Crystal, Symmetry, Theory, Result
Sr2CaFe3Si6, C2/m, vdW-DF3-opt2, N(E) within ~0.4 eV of EF 0.710 states/eV per atom
LaAuInGa2, C2, DFT-PBEsol, N(E) within ~0.4 eV of EF 0.316 states/eV per atom
BaSrCuO2Se, I4/mmm, vdW-DF3-opt1, N(E) within ~0.4 eV of EF 0.344 states/eV per atom
MnCu, P4/mmm, DFT-r2SCAN, N(E) within ~0.4 eV of EF 0.409 states/eV per atom; highest Γ-point phonon frequency of the simulation cell 250.4 cm^-1; largest local spin magnetic moment μ_spin 3.925 Bohr magnetons
Sc4AsSbPBi, P2/m, DFT (LDA), N(E) within ~0.4 eV of EF 0.189 states/eV per atom
Y6Zn3AlGa2, Immm, DFT (LDA), N(E) within ~0.4 eV of EF 0.664 states/eV per atom
TiAg2, P6/mmm, DFT-r2SCAN, N(E) within ~0.4 eV of EF 0.779 states/eV per atom; highest Γ-point phonon frequency of the simulation cell 203.6 cm^-1
LaTaTe4, Cmc2_1, DFT (LDA), N(E) within ~0.4 eV of EF 0.439 states/eV per atom